1. a free-standing (010) film of 8 cation layers cut from brookite (Pbca) TiO2, indexed on a 9.2 × 5.4 × 5.1 Å cell, bare: one-shot HSE06 on r2SCAN+rVV10 orbitals and geometries (remark: not checked against measurements; one-shot gaps come out too wide in this compound; the k-mesh can miss a band edge) electron affinity (mean of both faces) 3.75 eV, theoretical band gap (counting any surface states) 4.47 eV
2. SiOCH, modeled as methylated amorphous SiO2 with 2.8 Si-CH3 and 1.4 OH per nm², tricarbonyl(2,3-dimethylbutadiene)ruthenium adsorbed on a full inhibitor layer of acetic acid (bound by AcOH + OH* → C2H3O2* + H2O; 0.7 per nm²), 1.45 nm² supercell, gas pressure 10 Pa: transition-state theory on ωB97M-V//r2SCAN+rVV10 (remark: not checked against measurements; one patch of a glass that a learned potential made; the slab may have a lower form; with estimated vibrations) log10 of the equilibrium fractional coverage by the intact molecule, ignoring reactions (250 °C) -8.9
3. H_i defect in amorphous In-Ga-Zn oxide, cation ratio In:Ga:Zn = 3:2:1, mean of 5 sites, hydroxyl O bonded to 1 In + 1 Ga, EF = E_CBM, relative to ½H2: HSE06 (remark: a learned potential made the glass; not checked against measurements) formation energy (charge +1) -1.08 eV
4. amorphous Al2O3 with 7.2×10¹⁴ OH/cm², reaction O-H* + GaMe3 → O-GaMe2* + CH4 (GaMe3 = trimethylgallium) at a full inhibitor layer of aniline (bound by aniline + OH* → C6H6N* + H2O; 4.5 per nm²), 1.11 nm² supercell, gas pressure 10 Pa: transition-state theory on optB88-vdW//r2SCAN+rVV10 (remark: not checked against measurements; one patch of a glass that a learned potential made; the slab has a lower form; with estimated vibrations) Arrhenius activation energy of the reaction from the adsorbed state (250 °C) 1.44 eV, log10 of the rate constant of the reaction from the adsorbed state in s⁻¹ (250 °C) -5.3, log10 of the reverse rate constant in s⁻¹ (250 °C) 2.0, log10 of the reaction probability per collision (250 °C) -17.6
5. extra O atom at an interstitial site near the amorphous HfO2/amorphous In3GaZn2O8 interface, 1.0 Å into the amorphous HfO2 from interface 1, bonded to 1 In + 2 O at charge +2, bonded to 1 Hf + 1 In + 1 Zn at charge -2: HSE06 (remark: one site in one model; the glass itself may hold the carrier; this method missed its lab check) transition level above valence band of amorphous In3GaZn2O8 (0/-2) 1.60 eV, transition level below conduction band of amorphous In3GaZn2O8 (0/-2) 0.67 eV, transition level above valence band of amorphous HfO2 (0/-2) 2.02 eV, transition level below conduction band of amorphous HfO2 (0/-2) 3.53 eV
6. cuprite Cu2O, Fe interstitial: r2SCAN distance from the Fe atom to its nearest neighbour, O (charge +2) 1.85 Å, distance from the Fe atom to its nearest neighbour, O (charge +1) 1.86 Å
7. Cl⁻ + CF2ClCF2⁺ ion-pair channel of gas-phase CF2ClCF2Cl under electron impact, parent molecule: 1,2-dichlorotetrafluoroethane: B2GP-PLYP-D3(BJ)//ωB97X-D3(BJ) (remark: not checked against measurements) thermochemical threshold energy at 0 K 8.91 eV
8. gas-phase dissociation TiH(NHMe)3 → Ti(NHMe)3 + H: ωB97M-V//ωB97X-D3(BJ) (remark: not checked against measurements) bond dissociation energy at 0 K 2.67 eV